Compound & Symmetry & Theory & Shear modulus [GPa] & Young's modulus [GPa] \\
\hline
MnCu₈ & I4/mmm & r²SCAN & 55 & 147 \\
PaZr2 & P-6m2 & r²SCAN+rVV10 & 48 & 122 \\
beta-Sr2SiO4 & P21/c & r²SCAN & 50 & 127 \\
MgIn₂GeN₄ & Pc & r²SCAN+rVV10 & 72 & 186 \\